DFT results

At the r²SCAN level, Dy₂ScNbO₇ [Imma, orthorhombic] (remark: 4f moments left out) shows a net magnetization of 0.00 μ_B/atom.